Calculated properties

orthorhombic Zr3Mo in No. 71 | EAM (force field) (remark: without LO-TO splitting) | highest phonon wavenumber at q = 0 (without LO–TO splitting): 230 1/cm
rhombohedral Ba4MgTe5 in No. 166 | r2SCAN | calculated minimum direct band gap: 2.339 eV